Computed values

free pair of neutral vanadium and iron atoms, lowest state found, impact parameter b = 0, vs. Ecm / scalar-relativistic MP2 (remark: not checked against measurements; far from CCSD(T), as second order isn't enough) / distance of closest approach (at 10 eV) 1.137 Å / distance of closest approach (at 30 eV) 1.045 Å
amorphous In2O3, O atom (bonded to 3 In; 2.37 Å from the defect) at an O vacancy holding two H (charge 0; as two H on metals; the missing O was bonded to 4 In; nearest metals In at 2.0 Å, In at 2.1 Å, In at 2.9 Å, In at 3.2 Å and In at 3.6 Å) / r2SCAN meta-GGA (remark: not checked against measurements; a learned potential made the glass; the structure isn't a minimum in HSE06; with the core hole its sign may differ) / initial-state O 1s binding-energy shift (relative to its element's mean in the defect-free film) -0.04 eV / initial-state O 1s binding-energy shift (relative to the same atom without the defect) 0.06 eV
orthorhombic Al3Ni (#62), complex of one Ni atom on an Al site and one Al vacancy / DFT (PBEsol) (remark: the same calculation in r2SCAN missed its lab check on diffusion in compounds; its lowest form is Ni vacancy plus 2 × Ni on Al's site; a lower path may exist) / saddle-point energy relative to the unreconstructed defect (along b) 0.99 eV / migration barrier (along c) 1.26 eV / activation energy of diffusion, formation plus migration (along c, stoichiometric crystal at 300 °C) 3.60 eV / migration barrier counted from the lowest metastable state on its path (along c) 0.82 eV / saddle-point energy relative to the unreconstructed defect (along c) 1.01 eV
an O vacancy near the interface of SiO2 on Si(001) (model 2), 1.4 Å into the Si from interface 1, total charge +1, reaction: Si-H-Si → Si-Si + H on a nearby anion / HSE06 + transition-state theory with a kT/h prefactor (remark: one path at one site in one model; not checked against measurements) / log10 of the zero-point-corrected forward rate per second (at 125 °C) -7.5 / log10 of the zero-point-corrected forward rate per second (at 400 °C) 1.1 / log10 of the zero-point-corrected reverse rate per second (at 125 °C) 0.7 / log10 of the zero-point-corrected reverse rate per second (at 400 °C) 5.9
gas-phase dissociative electron attachment e⁻ + tBuOH → OtBu⁻ + H, parent molecule: tert-butanol / B2GP-PLYP-D3(BJ)//ωB97X-D3(BJ) (remark: not checked against measurements) / thermochemical threshold energy at 0 K 2.59 eV
cubic Al (#225), relaxed [111] tensile loading at a fixed hydrostatic pressure of −2 GPa, stress and strain measured from equilibrium at that pressure / RPBE / true tensile stress (at 1% tensile strain) 0.70 GPa / true tensile stress (at 2.5% tensile strain) 1.70 GPa / true tensile stress (at 5% tensile strain) 3.16 GPa / true tensile stress (at 7.5% tensile strain) 4.40 GPa / true tensile stress (at 10% tensile strain) 5.44 GPa / true tensile stress (at 12.5% tensile strain) 6.31 GPa
gas-phase reaction SnCpCl3 → SnCpCl2 + Cl / a collision-limit estimate on ωB97M(2)//PBE0-D3(BJ) (remark: not checked against measurements) / log10 of an upper bound on the high-pressure rate constant in s⁻¹ (200 °C) -22.0 / log10 of an upper bound on the high-pressure rate constant in s⁻¹ (300 °C) -15.0 / log10 of an upper bound on the high-pressure rate constant in s⁻¹ (400 °C) -10.2
ZrCp(NMe2)3 adsorbed on Ge(100)-(2×1), with one Cl on each dimer atom, coverage 0.78 per nm², reacted: split into ZrC9H17N2Cl (with Cl from the surface, unbound) and C2H6N (on Ge), 1 Zr-N bond opened / HSE06-D3//r²SCAN+rVV10 (remark: not checked against measurements; other products may be lower) / reactive adsorption energy from the gas (negative if exothermic) -1.55 eV
gaseous HfBr(NMe2)3, name: bromotris(dimethylamido)hafnium / ωB97M-V//ωB97X-D3(BJ) (remark: not checked against measurements; the ion is at best metastable; a dipole-bound anion wouldn't show in this basis) / adiabatic electron affinity -0.36 eV
tetragonal NTi2 (#136), Sn diffusion via vacancies, Ti-site substitutional–vacancy pair, vacancy also on the Ti site / PBEsol on r²SCAN geometries (remark: not checked against measurements; activation energies built on it missed their lab check) / migration barrier (along [001]) 2.65 eV / upper bound on the migration barrier (in all three dimensions) 3.09 eV / top of the highest hop in which the guest moves (above the lowest guest-vacancy pair) 2.43 eV
diffusion of the Si self-interstitial in bulk fluorite NiSi2 / RPBE (remark: not checked against measurements; the defect's lowest form includes an antisite, and might come apart) / migration barrier 0.88 eV
monoclinic (P21/c) Hf0.5Zr0.5O2 with Sn on 6.25% of the cation sites and uncompensated vacancies on 3.12% of the O sites, stress-free, one quasi-random Hf15Zr15Sn2O62 cell / r²SCAN+rVV10 (remark: not checked against measurements) / computed band gap (counting any defect levels) 3.1 eV
reaction MoO2Cl2* + Si* → MoO2Cl* + SiCl* on the Mo(111) surface / harmonic transition-state theory on RPBE//rev-vdW-DF2 / log10 of the forward rate constant in s⁻¹ (200 °C, per site at unit coverages) 10.1 / log10 of the forward rate constant in s⁻¹ (300 °C, per site at unit coverages) 10.6 / log10 of the forward rate constant in s⁻¹ (400 °C, per site at unit coverages) 10.9
NH2/NH-terminated β-Si3N4(0001) (6.0 NH2 nm⁻², 6.0 NH nm⁻²), band of the symmetric N-H stretch of weakly hydrogen-bonded NH2 bonded to Si (one mode per cell) at the reacting site after the step N-H* + SiMe3Cl → N-SiMe3* + HCl, simulation cell of 1.5 nm² / rev-vdW-DF2 (remark: the product may have lower forms) / mean length of the stretching bonds 1.019 Å
low-k organosilicate glass (SiCOH) with a 1:1 CH3:Si ratio (Si22C22O33H66 supercell), reaction Si-O + H2O → Si-OH + H-O of one molecule with one Si-O bond, at one 1.65 Å bond picked for a low transition state and for a low product, with the attacked Si bonded to 3 O and 1 C, and the leaving O to 2 Si at an angle of 128° to the bond, at the transition state / r²SCAN+rVV10 (remark: the glass is a bond-switching model) / Bader charge of the attacked Si 3.14 e / Bader charge of the leaving O -1.55 e / Bader charge of the molecule's O -1.43 e / Bader charge of the transferred H 0.66 e
reaction Sc(Me-amd)2* + H* → Sc(Me-amd)* + HMe-amd* on Al/Sc-terminated Al3Sc(111), HMe-amd: N,N'-dimethylacetamidine, Me-amd: N,N'-dimethylacetamidinate / optB88-vdW//rev-vdW-DF2 (remark: the same calculation in rev-vdW-DF2 missed its lab check) / activation barrier from the separately adsorbed reactants 2.21 eV